Crystal & Method & Remark & Result \\
\hline
ZnSe(110)/CeO2(110) interface & r2SCAN+rVV10 with HSE06 band edges & - & ΔE_v (ZnSe relative to CeO2) 2.26 eV; ΔE_c (ZnSe relative to CeO2) 1.13 eV \\
SbI3(0001)/BaMg2Bi2(0001) interface & r2SCAN+rVV10 with HSE06 band edges & - & ΔE_v (SbI3 relative to BaMg2Bi2) -2.63 eV; ΔE_c (SbI3 relative to BaMg2Bi2) -1.01 eV \\
Li3P(10-10)/WSe2(0001) interface & r2SCAN+rVV10 with HSE06 band edges & - & ΔE_v (Li3P relative to WSe2) 0.752 eV; ΔE_c (Li3P relative to WSe2) 0.621 eV \\
tetragonal PbTiO3(100)/CaGa2As2(10-14) interface & r2SCAN+rVV10 with HSE06 band edges & - & ΔE_v (PbTiO3 relative to CaGa2As2) -3.15 eV; ΔE_c (PbTiO3 relative to CaGa2As2) -0.698 eV \\
AlP(111)A/CaF2(111) interface, coincidence cell 2 & r2SCAN+rVV10 with HSE06 band edges & - & ΔE_v (AlP relative to CaF2) 5.88 eV; ΔE_c (AlP relative to CaF2) -1.34 eV \\
GaAs(110)/TlSbTe2(10-14) interface, coincidence cell 3 & r2SCAN+rVV10 with HSE06 band edges & - & ΔE_v (GaAs relative to TlSbTe2) -0.0494 eV; ΔE_c (GaAs relative to TlSbTe2) 1.15 eV \\
tetragonal GeO2(110)/YBO3(100) interface & r2SCAN+rVV10 with HSE06 band edges & - & ΔE_v (GeO2 relative to YBO3) 0.627 eV; ΔE_c (GeO2 relative to YBO3) -2.74 eV \\
hexagonal Si3N4(10-10)/Gd3BiO3(100) interface & r2SCAN+rVV10 with HSE06 band edges & 4f levels left out & ΔE_v (Si3N4 relative to Gd3BiO3) -3.26 eV; ΔE_c (Si3N4 relative to Gd3BiO3) 1.91 eV \\